DFT results

B5NAs4 (space group Imm2)
functional: DFT-r2SCAN
electron effective mass m*: 0.35 mₑ

BaAgIBr2 (space group C2/m)
functional: r2SCAN+D4
electron effective mass m*: 0.35 mₑ

SrZn2O3 (space group Immm)
functional: LMBJ
electron effective mass m*: 0.40 mₑ

AuAgF6 (space group P312)
functional: DFT (LDA)
electron effective mass m*: 1.01 mₑ

PbSb2O6 (space group C2/m)
functional: DFT-HSE06
electron effective mass m*: 0.47 mₑ

Ga3AlBP5 (space group R3m)
functional: r2SCAN+SOC
electron effective mass m*: 0.22 mₑ

Cu2ScGaS4 (space group I-4)
functional: DFT-r2SCAN
electron effective mass m*: 0.81 mₑ

LaH2I (space group P-3m1)
functional: r2SCAN+D3(BJ)
electron effective mass m*: 1.03 mₑ

Mg2Cd2Se3Te (space group Pm)
functional: DFT-r2SCAN
electron effective mass m*: 0.16 mₑ

CdPb5Se6 (space group C2/m)
functional: DFT-PBEsol
remark: doubtful
electron effective mass m*: 0.17 mₑ

Rb2Pt3Se4 (space group Fmmm)
functional: vdW-DF-cx
remark: doubtful
electron effective mass m*: 0.67 mₑ

Rb2CdZnF6 (space group Fm-3m)
functional: DFT-r2SCAN
electron effective mass m*: 0.45 mₑ

MgBi4O8 (space group P-1)
functional: r2SCAN+D3(BJ)-ATM
electron effective mass m*: 0.66 mₑ

LiNbPtZn (space group F-43m)
functional: rSCAN
electron effective mass m*: 0.22 mₑ

SrMg2As2 (space group I4/mmm)
functional: DFT-r2SCAN
electron effective mass m*: 0.27 mₑ

PdAl2F6 (space group Fm-3m)
functional: TASK
electron effective mass m*: 2.37 mₑ

BeCu2SnSe2S2 (space group C2)
functional: r2SCAN-L
electron effective mass m*: 0.13 mₑ

Zr2TeSe6 (space group C2/m)
functional: DFT-HSE06
electron effective mass m*: 0.46 mₑ

Sn2GeSi5 (space group P-42m)
functional: TM
remark: doubtful
electron effective mass m*: 0.14 mₑ

MnPd2O6 (space group P-31m)
functional: optB86b-vdW+U
electron effective mass m*: 1.16 mₑ

RbCsS (space group F-43m)
functional: DFT-r2SCAN
electron effective mass m*: 0.36 mₑ

PbZnTe2 (space group P3m1)
functional: r2SCAN+rVV10
electron effective mass m*: 0.10 mₑ

BeZn4S5 (space group I-4m2)
functional: r2SCAN+D3(BJ)
electron effective mass m*: 0.23 mₑ

Cs5AuS2Se (space group P4/mmm)
functional: r2SCAN+D4
electron effective mass m*: 0.46 mₑ